Calculated properties

1. bare NiAl(110), ordered monolayer of the carboxylic acid C19H38O2 (R-COOH → RCOO* + ½ H2, R = octadecyl), 3.46 molecules per nm², 2 per cell: BEEF-vdW on rev-vdW-DF2 geometries (remark: not checked against measurements) reaction energy per molecule relative to the uncoated surface and gas-phase molecules (negative = favorable) -2.62 eV, surface work function prior to functionalisation 4.89 eV
2. α-cristobalite SiO$_{2}$(101) with 4.9 single silanols per nm², after adding 2.5 HF per nm², one impact of a neutral 25 eV Ar atom, incident along the normal, on a line that passes 1.30 Å from O 1.1 Å below the top and 0.26 Å from Si 2.1 Å below the top, slab at 0 K, depths below the host's highest atom, negative above it: r²SCAN molecular dynamics (remark: one trajectory, not a mean) depth of the incident particle at 1.2 fs -3.53 Å, depth of the incident particle at 7.1 fs -2.88 Å, depth of the incident particle at 13 fs -2.23 Å, depth of the incident particle at 18.9 fs -1.58 Å, depth of the incident particle at 24.9 fs -0.94 Å, depth of the incident particle at 30.9 fs -0.31 Å
3. Si(111) with one F bonded to every outermost Si atom, etch step F2(g) → F (on a further Si) + F (on its neighbour Si and a further Si), with the surface's Si-Si parted (the first reaction of F2 near the Si-Si back bond of (*Si)3SiF), 1.15 nm² cell: HSE06-D3(BJ)//r²SCAN+rVV10 (remark: r2SCAN+rVV10 missed its lab check on barriers; a structure isn't fully relaxed; another bond may react more easily) energy of the transition state relative to the isolated reactants 0.35 eV
4. cubic Y2O3 (Ia-3), interstitial H, net spin 1 μB at charge 0 and 0 μB at charge -1, in a metastable form at charge 0: r2SCAN meta-GGA (remark: one charge is never the lowest (negative U); such values missed their lab check) effective vibrational energy ħΩ of the charge 0 state along the 0/-1 configuration coordinate 30 meV, reorganization energy in charge state -1, from the optimized geometry of charge state 0 1.34 eV, Huang–Rhys factor in charge state -1, starting from the geometry of charge state 0 35, effective vibrational energy ħΩ of the charge -1 state along the 0/-1 configuration coordinate 34 meV, FWHM at 0 K of the luminescence from electron capture by a centre of charge 0 0.57 eV
5. wurtzite gallium(III) nitride (P6$_{3}$mc, hexagonal), pair made of Ga-site Be and Ga-site Mn, charge +1, spin 1, about Cs symmetry, nucleus: Ga with 4 N at 1.93 to 2.03 Å, 3.22 Å from the atom with the most spin, mean of 2 alike: r²SCAN on HSE06 geometries (remark: the isotropic part lacks core polarization; in a test radical the isotropic part was over 25% off the all-electron value) isotropic hyperfine parameter a(⁶⁹Ga) 23.3 MHz, axial hyperfine coupling constant b of ⁶⁹Ga (with A∥ = a + 2b) 1.59 MHz
6. the gas-phase oxidative addition W(CO)5 + PH3 → WH(PH2)(CO)5: PW6B95-D3(BJ)//ωB97X-D3(BJ) (remark: the same calculation in ωB97M-V missed its lab check on transition metals' reaction enthalpies; a species has a lower, rearranged form) ΔH$_{r}$(T = 298 K) -37.3 kJ mol⁻¹
7. hydroxylated α-Al2O3(0001), with 5.1 terminal OH and 5.1 bridging OH per nm², N atom (in C4H13N2Si; bonded to 2 C and Si; accepting an H bond from O) of the adsorbed product of the step O-H* + SiH(NMe2)3 → O-SiH(NMe2)2* + HNMe2, coverage 0.73 per nm²: HSE06 ΔSCF on r²SCAN+rVV10 geometries (remark: not checked against measurements; the product may have lower forms) N 1s XPS chemical shift vs. gas-phase SiH[N(CH3)2]3 (N bonded to 2 C and Si) 0.23 eV
8. diamond-cubic germanium (Fd$\bar{3}$m, cubic), Fe at a substitutional site, in its lowest form at each charge: HSE06 hybrid DFT (remark: the spin is unsure) charge-state -1 relaxation volume, Fermi level pinned to the valence band edge 2.1 Å3, relaxation volume in charge state -1 with the Fermi level at the conduction band minimum -6.0 Å3, slope of defect formation energy vs. (001) biaxial tensile strain, charge state -1, Fermi level at VBM -12 meV/%, slope of defect formation energy vs. tensile strain, uniaxial stress along [110], charge -1, Fermi level at the valence band edge -6 meV/%